Simulation summary

With DFT (LDA), we obtain for RbLiMgF4 in P4/mmm (at 2 GPa) a CBM effective mass of 0.56 m_e. Calculations on zinc-blende SiGe in F-43m with DFT-r2SCAN yield a CBM effective mass of 0.27 m_e.